According to hybrid DFT (HSE06), N on O's site next to a vacancy of Mg in MgO (Fm-3m) (charge 0, spin 1/2, about Cs symmetry, nucleus: Mg with 5 O at 2.00 to 2.15 Å, 2.55 Å from the atom with the most spin) (remark: this charge is never the stable one; the isotropic part lacks core polarization) has an isotropic ²⁵Mg hyperfine coupling a of 0.22 MHz and an axial ²⁵Mg hyperfine coupling b (A∥ = a + 2b) of -0.36 MHz.